| formula | symmetry | functional | result |
|---|---|---|---|
| Al1 Mo4 Se4 Te4 | F-43m, no. 216 | DFT-r2SCAN | magnetic polarization J 0.037 T |
| Ag1 Cs2 Np3 S8 | P1, no. 1 | r2SCAN+rVV10 | magnetic polarization J 0.21 T |
| Pd14 Sn1 V1 | P4/mmm, no. 123 | DFT-r2SCAN | magnetic polarization J 0.050 T; spin polarization of the density of states at the Fermi level 25 % |
| TiTaC | P3m1 | DFT-r2SCAN | magnetic polarization J 0.15 T; spin polarization of the density of states at the Fermi level -36 % |
| C2 Yb1 | I4/mmm, no. 139 | DFT-r2SCAN | magnetic polarization J 0.068 T; spin polarization of the density of states at the Fermi level -88 % |
| V3Fe3C | Fd-3m | DFT-r2SCAN | magnetic polarization J 0.67 T; spin polarization of the density of states at the Fermi level 6 % |
| C12H16CoN6O2S2 | P-1, no. 2 | r2SCAN+rVV10 | magnetic polarization J 0.087 T |
| Ca2 F8 Na1 V1 | Cmmm, no. 65 | r2SCAN+U | magnetic polarization J 0.13 T |
| Bi1 Eu2 In1 O7 | Imma, no. 74 | DFT-r2SCAN | magnetic polarization J 0.91 T |
| Cu1 Fe5 Pt6 | Cmmm, no. 65 | DFT-r2SCAN | magnetic polarization J 1.31 T; spin polarization of the density of states at the Fermi level -45 % |
| Cs2NpO2(SO4)2 | P21/c | r2SCAN+U | magnetic polarization J 0.043 T |
| NbNi14Sn | P4/mmm | DFT-r2SCAN | magnetic polarization J 0.40 T; spin polarization of the density of states at the Fermi level -61 % |
| Ba3Ce2PuO9 | P-3m1 | DFT-r2SCAN | magnetic polarization J 0.18 T |
| Si4 Y5 | P21/c, no. 14 | DFT-r2SCAN | magnetic polarization J 0.023 T; spin polarization of the density of states at the Fermi level 23 % |
| Ge2 La7 Rh2 | Imm2, no. 44 | DFT-r2SCAN | magnetic polarization J 0.055 T; spin polarization of the density of states at the Fermi level 13 % |
| I8 K5 V1 | Cmmm, no. 65 | r2SCAN+U+rVV10 | magnetic polarization J 0.036 T |
| Co1 Mo1 Ni14 | Amm2, no. 38 | DFT-r2SCAN | magnetic polarization J 0.64 T; spin polarization of the density of states at the Fermi level -66 % |
| EuCrO4 | I41/amd | DFT-r2SCAN | magnetic polarization J 0.95 T; spin polarization of the density of states at the Fermi level 100 % |
| Cr2 Te4 Ti1 | Cm, no. 8 | DFT-r2SCAN | magnetic polarization J 0.53 T; spin polarization of the density of states at the Fermi level 100 % |
| Ni2 O5 P1 | Pnma, no. 62 | r2SCAN+U | magnetic polarization J 0.42 T; spin polarization of the density of states at the Fermi level 100 % |
| K3 Mg2 S6 U1 | C2/m, no. 12 | DFT-r2SCAN | magnetic polarization J 0.041 T |
| F5 Mg1 Mo1 | P21/c, no. 14 | r2SCAN+U | magnetic polarization J 0.38 T |
| Ce1 Na3 Se6 Y2 | C2/m, no. 12 | r2SCAN+rVV10 | magnetic polarization J 0.037 T |
| Cr1 Fe3 | Pm-3n, no. 223 | DFT-r2SCAN | magnetic polarization J 1.33 T; spin polarization of the density of states at the Fermi level -32 % |
| Ba3 Fe2 O9 Zr1 | P-3m1, no. 164 | r2SCAN+U | magnetic polarization J 0.47 T; spin polarization of the density of states at the Fermi level 88 % |
| F6 Na1 Tl1 W1 | P-31c, no. 163 | r2SCAN+U | magnetic polarization J 0.14 T |
| Br2 Eu1 F2 Sr1 | P4mm, no. 99 | r2SCAN+rVV10 | magnetic polarization J 0.64 T |
| Cr3O5(OH) | Cm | r2SCAN+U | magnetic polarization J 0.88 T; spin polarization of the density of states at the Fermi level 100 % |
| Co1 Cs1 O8 Se2 | P-1, no. 2 | r2SCAN+U | magnetic polarization J 0.24 T |
| Hf1 Ni4 Pd1 | F-43m, no. 216 | DFT-r2SCAN | magnetic polarization J 0.18 T; spin polarization of the density of states at the Fermi level -55 % |
| Mn3Pt12Zn | P4/mmm | DFT-r2SCAN | magnetic polarization J 0.66 T; spin polarization of the density of states at the Fermi level 21 % |
| Cr2 Pd1 V3 | P4/mmm, no. 123 | DFT-r2SCAN | magnetic polarization J 0.15 T; spin polarization of the density of states at the Fermi level 79 % |